Computed values

Calculations on KNaNpCl6 (space group Cm) with MACE-MPA-0 (machine-learned potential) yield a lowest optical phonon at the zone centre (negative if imaginary) of 22.33 cm⁻¹. With rVV10, we obtain for Ga2S3 (gallium(III) sulfide) (space group R-3m) (pressure: 3 GPa) a calculated band gap of 0.00 eV. Experiment gives Ga2S3 (Cc) at ambient pressure a band gap of 3.2 eV.